Mn in an interstitial position in alpha-AlF3 was studied in DD-RSH-CAM, where its minimum Mn–F interatomic distance in charge state +2 equals 2.12 angstrom, its minimum Mn–F interatomic distance in charge state +1 equals 2.29 angstrom, its minimum Mn–F interatomic distance in charge state -1 equals 1.97 angstrom and its minimum Mn–F interatomic distance in charge state -3 equals 2.08 angstrom.